Computed values

Bi2Te3 (space group R-3m), at 2 GPa
functional: WC
theoretical VBM–CBM gap: 0.00 eV
experiment: Bi2Te3 (R-3m) at ambient pressure: band gap = 0.15 eV (0 K)

antifluorite K2ReCl6 (space group Fm-3m)
functional: WC
remark: not the ground state
strong optical absorption onset E_onset at 10 μm⁻¹: 2.806 eV
optical reflectivity at a wavelength of 589 nm: 14.05 %
589 nm refractive index: 2.199
imaginary part of the refractive index at 589 nm: 0.000
193 nm refractive index: 1.985
imaginary part of the refractive index at 193 nm: 0.586

tetragonal HfPdAu intermetallic (space group #107), at the lattice parameters of HfPdCu
functional: PET-OMat-S (machine-learned potential)
C44: 99.55 GPa
νH: 0.370

tetragonal Hf8Mo intermetallic (space group #139), at the lattice parameters of Ta8Mo
functional: GAM
average DOS within approximately ±0.2 eV of the Fermi level: 1.363 states/eV per atom